DFT results

| Compound | System | Functional | Remark | Result |
|---|---|---|---|---|
| In vacancy near the interface of Al₂O₃ on cation-terminated In₀.₅Ga₀.₅As(001) | 3.3 Å into the In0.5Ga0.5As from interface 2, the lower cation-terminated (001) face of In0.5Ga0.5As against Al2O3, at a site bonded to 4 As | HSE06 | one site in one model; the defect moves or rebonds away from this site; includes a wider rearrangement of the stack; not converged with the cell's size; this method missed its lab check | ε(+3/-1) − E_VBM, In₀.₅Ga₀.₅As 0.20 eV; Ec − E(+3/-1), In₀.₅Ga₀.₅As 0.32 eV; Fermi level above the amorphous Al₂O₃ VBM at which charge states +3 and -1 have equal formation energy 2.11 eV; trap level (+3/-1) below EC of a-Al₂O₃ 3.32 eV |
| In on P's site near the interface of pseudomorphic In0.5Ga0.5As on InP(001) | 5.2 Å into the InP from interface 1, at a site bonded to 4 In | HISS | one site in one model; one charge is only metastable; not converged with the cell's size; the same calculation in HSE06 missed its lab check | ε(+2/+1) − E_VBM, In₀.₅Ga₀.₅As -0.23 eV |